InMg5Ni [P4/mmm]; LDA; electronic density of states near the Fermi level (within about 0.2 eV) 0.399 states/eV per atom
Mg5Ta3Zr [C2]; r²SCAN+SOC; electronic density of states near the Fermi level (within about 0.4 eV) 0.546 states/eV per atom
AgNiSn2 [P21/m], constrained to the NiCuSn2 lattice; r²SCAN; electronic density of states near the Fermi level (within about 0.2 eV) 0.341 states/eV per atom
S4ScTa [P2/m], (100)-plane biaxial strain: +0.8%; r²SCAN+D3(BJ); energy relative to the unstrained structure 1.411 meV per atom; mean in-plane stress σ∥ (positive = tensile) 1.328 GPa
In3Al4AsP6 [R3m]; PET-OMAD-S (machine-learned potential); mean atomic volume 23 Å3/atom
C3MoNTi3 [R3m], -2.25% biaxial (10-10) strain at constant perpendicular cell length; GGA-PBEsol; electronic density of states near the Fermi level (within about 0.2 eV) 0.353 states/eV per atom; energy relative to the unstrained structure 24.02 meV per atom; mean in-plane stress σ∥ (positive = tensile) -18.43 GPa
NiOsZr6 [I4/mmm]; GGA-PBEsol; heat of formation -0.2 eV/atom
MoTa7 [P4/mmm], +2% biaxial (001) strain at constant perpendicular cell length; r²SCAN; electronic density of states near the Fermi level (within about 0.2 eV) 1.239 states/eV per atom; mean in-plane stress σ∥ (positive = tensile) 8.280 GPa
ordered As2S1.5Te1.5 [Cm]; LDA; effective mass of electrons 0.15 m_0
ordered PtS1.5Te0.5 [P3m1]; r²SCAN+rVV10; mean atomic volume 20 Å3/atom
Cs2Se3SnTeZn [Cm]; r²SCAN; effective mass of electrons 0.58 m_0
AsISr2 [R-3m]; GGA-PBEsol; compression modulus 29 GPa
YCuO3 [R-3c]; MACE-MPA-0 (machine-learned potential); heat of formation -2.1 eV/atom
Rn [Fm-3m], fcc (A1) input geometry; rVV10; shear modulus (VRH average) 3.27 GPa; polycrystalline Young's modulus (Hill) 8.45 GPa; elastic stiffness c11 9.13 GPa; elastic stiffness c12 5.53 GPa; elastic stiffness c44 4.89 GPa
NbMo2CrN2 [P4mm], +1% biaxial strain in the (001) plane; GGA-PBEsol; energy relative to the unstrained structure 3.336 meV per atom; mean in-plane stress σ∥ (positive = tensile) 4.969 GPa
C8H12N4 [P-1], 2 GPa; r²SCAN+D3(BJ) (remark: doubtful); (V − V0)/V0 -12.45 %
C3HgMg2N6 [C2/m]; r²SCAN; average Mg-site bond length (6 nearest neighbors) 2.205 Å
SrAg2SeTe [P3m1]; PET-OMAD-S (machine-learned potential) (remark: without LO-TO splitting); highest optical phonon frequency at Γ 149 cm-1
Co2CrMnZr2 [Cmcm], +3% biaxial (100) strain at constant perpendicular cell length; HSE (remark: doubtful: it relaxed to a cell whose proportions differ from the given one's by over 8%); total magnetic moment per atom 1.5 μ_B/atom
C10H12O8 [P-1], 4.5 GPa; r²SCAN+D3(BJ); d_max from C to its first coordination shell 1.484 Å; (V − V0)/V0 -16.44 %
Sn4Zn2S3Se3 [C2/m]; SevenNet-l3i5 (machine-learned potential); mean atomic volume 24 Å3/atom
Be3CdSe3Te3Zn2 [Cm]; PET-MAD-S 1.6 (machine-learned potential) (remark: without LO-TO splitting); highest optical phonon frequency at Γ 468 cm-1
AlCu2Mo [P4/mmm]; HSE; calculated band gap Eg 0.0 eV
KSbSn [P63mc]; LDA (remark: doubtful: the gap is so narrow that the bands may be inverted); hole effective mass (harmonic mean over directions) 0.212 m_0